| Compound | Symmetry | Functional | Result |
|---|---|---|---|
| cubic LiVIrGa | F-43m | r2SCAN+rVV10 | density 10.20 g/cm³; decomposition energy (negative if stable) -35 meV atom⁻¹; E_coh per atom 4.86 eV per atom |
| monoclinic Na2LiAlF6 | P2_1/c | DD-r2SCANH | theoretical electronic band gap 14.4 eV |